DFT results

| compound | case | functional | shortest bond length from Hf to the ligand's alcohol O [Å] | longest bond length from Hf to the ligand's alcohol O [Å] | bond length from Hf to the ligand's carboxyl O [Å] | bond length from Hf to the ligand's amine N [Å] | bond length from Hf to hydroxide [Å] | shortest bond length from Hf to water [Å] |
|---|---|---|---|---|---|---|---|---|
| [Hf(C6H10NO4)(OH)(H2O)2](aq) | distorted capped trigonal prismatic, singlet, ligand bound by 2 alcohol O, 1 amine N and 1 carboxyl O; ligand, in any protonation state: bicinate | B3LYP-D4/C-PCM with no outer waters | 2.017 | 2.071 | 2.163 | 2.487 | 2.076 | 2.316 |